Simulation summary

## Ti3Ir2Ga3 (P-62m)
PBEsol+DMFT results
largest lasting moment of a d shell in the paramagnet: 0.057 μB
largest instantaneous moment of a d shell: 1.577 μB
mass enhancement of the quasiparticles: 1.109